crystal; symmetry; system; method; result
YNiInSi2; I-4m2; -; r2SCAN; cell volume per atom 17.6 A^3/atom
TiSiO4; I41/a; with the lattice vectors of ZrSiO4; LAK; calculated smallest direct gap 2.831 eV
In3GaP3As; Pm; 6 GPa; HSE06; "first-shell As bond distance (max.) 2.571 Å; ΔV/V -7.063 %"
Be2CdZn2Te5; R3m; -; PBEsol; ε(0) 10.6